Simulation summary

Zn3Hg6TeS5Se3 [P1], mid pair by r2SCAN => calculated highest occupied to lowest unoccupied eigenvalue gap 0.163 eV
Ag2W2O7 [P-1], Co substituting for Ag (site 1 of 2), 1 in 8 by DD-r2SCANH => calculated highest occupied to lowest unoccupied eigenvalue gap 0.137 eV, net magnetic moment of the simulation cell (spin only) 2 Bohr magnetons, max. atomic spin moment m_s 2.635 Bohr magnetons